formula, space group, case, theory, remark, result
gaseous ZrI2⁻, -, "doublet, anion of: zirconium diiodide", ωB97X-D3(BJ), a ground state's spin is unsure, zero-point energy correction 0.028 eV
added In atom in a-SiO2, -, "charge q = +1, E_F − E_VBM = E_g/2, mean of the per-cell minimum-energy sites", PBEsol on r²SCAN geometries, not checked against measurements; a learned potential made the glass, heat of solution relative to bulk In 0.60 eV; solution energy relative to a free In atom -2.12 eV
alpha-quartz SiO2, -, "complex of the H interstitial and the F interstitial (H_i–F_i), total magnetic moment 1 μB for q = +1 and 0 μB for q = 0, metastable configuration at q = 0", DD-r²SCAN, "such barriers missed their lab check, and real ones can be far lower", Marcus barrier for hole capture in charge state 0 0.00 eV
"m-HfO2 (-111) slab in vacuum (P21/c, 6 cation layers)", -, "bare, doped with 1 N for O and 1 F for O per 44 Å² cell, dopants in the outermost cation layer", PBEsol on r²SCAN+rVV10 geometries, not checked against measurements, solution energy (taking up HF and NH3 and giving off H2O) 0.851 eV per N; change in vacuum-level offset upon doping (face nearer the dopants minus far face) -0.41 eV
CHC(O)CHCCHC* fragmentation step giving CCHCCHCO* + CH* on an Ru(0001) slab, -, -, RPBE//rev-vdW-DF2, -, "E_TS − E_IS, with the adsorbed reactant as initial state 0.12 eV"
Rh, Fm-3m, "freestanding (111) thin film (t = 1.1 nm), slab of 5 atomic layers, ordered F adlayer (8 atoms/nm²) on the top surface", r²SCAN, "not checked against measurements; for the clean film: magnetic here, unlike the bulk, perhaps spuriously", "adsorption energy per F atom relative to ½ F2 (negative = bound, no ZPE) -2.64 eV"
gaseous Co(SiCl3)(CO)2, -, name: dicarbonyl(trichlorosilyl)cobalt, ωB97X-D3(BJ), a ground state's spin is unsure, lowest CO ligand spin population (Hirshfeld) -0.01; maximum Hirshfeld spin population on a single CO ligand 0.03
sapphire (Al2O3), -, "complex of N replacing O and C replacing Al (N_O–C_Al), q = 0", r²SCAN, such values missed their lab check, "O 1s binding energy shift from the defect-free crystal in the initial-state approximation, for one atom 3.2 Å from the defect centre (lower value of 2 site types at this distance) 0.11 eV; O 1s BE(defective) − BE(pristine), initial state only, single atom, higher-valued of 2 kinds of site at 3.2 Å from the defect centre 0.21 eV; O 1s binding energy shift from the defect-free crystal in the initial-state approximation, for one atom 3.3 Å from the defect centre (lower value of 2 site types at this distance) -1.23 eV; O 1s BE(defective) − BE(pristine), initial state only, single atom, higher-valued of 2 kinds of site at 3.3 Å from the defect centre 0.09 eV"
single Ru atom adsorbed on clean GaAs(110), -, -, transition-state theory on rev-vdW-DF2 with r²SCAN+rVV10's prefactor, "the same calculation in r2SCAN+rVV10 missed its lab check on barriers; it lies within the top layers, so is no ordinary adatom; assumes that the spin changes freely along the path; functionals disagree on its spin", "surface-diffusion hop rate per path, lowest-barrier direction, 25 °C 4.1e-05 s⁻¹; surface-diffusion hop rate per path, lowest-barrier direction, 100 °C 0.096 s⁻¹; surface-diffusion hop rate per path, lowest-barrier direction, 250 °C 660 s⁻¹; surface-diffusion hop rate per path, lowest-barrier direction, 400 °C 88000 s⁻¹"
one Ir adatom on strained Co(0001) (ε_xx = ε_yy = +3%), -, -, r²SCAN+rVV10, this method missed its lab check on metal adatoms, adsorption energy referenced to the isolated gas-phase atom (negative if bound) -5.972 eV
transfer of an hfac ligand from adsorbed Zn(C2H5)(hfac) to the Cu(111) surface to leave adsorbed Zn(C2H5), -, hfac: hexafluoroacetylacetonate, optB88-vdW//rev-vdW-DF2, the same calculation in rev-vdW-DF2 missed its lab check; the top lies below the separated reactants or products, "E_TS − E_IS, with the adsorbed reactant as initial state 0.24 eV; saddle-point energy with respect to the gaseous reactant -1.14 eV"
SiH3(NiPr2) precursor or reactant on a fluorinated hexagonal wurtzite ZnO(10-10) surface with 11.9 fluorine atoms per nm², -, "adsorbed as the whole molecule, 0.75 per square nanometre", r²SCAN+rVV10, "the surface is metastable, as it has a lower form; a bond of the surface opens", d_min(N_ads-Zn_surf) 2.06 Å; largest Δr(Si–N) upon adsorption 0.093 Å; largest Δr(C–N) upon adsorption 0.059 Å; largest Δr(Si–H) upon adsorption -0.012 Å